Formula; Symmetry; Case; experiment; Theory; Result
MgIn3Sn2; Cmmm; -; -; HISS; calculated band gap 0.00 eV
Sm2O3; P-3m1; (0001) surface, 17.3 Å film; -; GGA-PBEsol; magnetization M 2.00 Bohr magnetons per atom
HfMoSi; Pnma; -; -; GGA-PBEsol; DOS near EF (about ±0.4 eV) 0.454 states/eV per atom
InGa2AlO6; R-3; (11-20)-oriented surface, 7.8 Å thin film; -; HSE; E_vac − E_VBM 8.30 eV
Ti4TaAl5; P4/mmm; (101)-oriented surface, 8.3 Å thin film; -; AM05; DOS near EF (about ±0.2 eV) 1.031 states/eV per atom
In3Ga4P7; R3m; -; -; r²SCAN; "unit cell dimension a 3.990 angstrom; length of lattice vector c 68.77 angstrom"
BaPb2F5I; P4/nmm; Sn_Pb defect (4-fold site), on 1 of 8 sublattice sites; -; HSE; "calculated widest DOS gap near the Fermi level EF 3.640 eV; calculated HOMO-LUMO gap 3.640 eV"
Ta2NbO6; P42/mnm; (100) surface, 9.9 Å film; -; GGA-PBEsol; surface energy σ 1.28 J/m2
low quartz (SiO2); -; (0001)-oriented surface, 9.1 Å thin film; SiO2 (amorphous): ionisation energy = 9.4 eV; LDA; E_vac − E_VBM 8.38 eV
Zr2TiRe8Al; P3m1; -; -; r²SCAN; "mass density 14.52 g/cc; nearest-neighbor distance averaged over all atoms 2.701 angstrom; unit cell dimension a 5.209 angstrom; length of lattice vector c 8.503 angstrom; mean interatomic distance between titanium and its 16 nearest neighbouring atoms 3.085 angstrom; mean interatomic distance between zirconium and its 16 nearest neighbouring atoms 3.084 angstrom"
ordered InP0.75Sb0.25; P1; Va_In× defect (site 3 of 4), supercell size: 32 atoms, reference: pure elements; -; PET-OMat-S+D3(BJ) (machine-learned potential); formation enthalpy 1.98 eV
K3HfNb2O9; P-3m1; -; -; r²SCAN; DOS near EF (about ±0.4 eV) 0.385 states/eV per atom
RuCoCuAl; F-43m; -; -; GGA-PBEsol; magnetization M 0.37 Bohr magnetons per atom
layered perovskite Sr2VO4; -; P_O defect (next to 1 V), on 1 of 20 sublattice sites; -; HSE03; "total spin moment ms of the cell 4 μB; max. atomic spin moment ms 0.827 μB"
U2SiGeO7N; P1; far pair; -; GGA-PBEsol; "total spin moment ms of the cell 6 μB; max. atomic spin moment ms 1.286 μB; defect–defect interaction energy (negative if attractive) 0.343 eV"
NiV2O6; Amm2; -; -; r2SCAN+rVV10; max. atomic spin moment ms 1.636 μB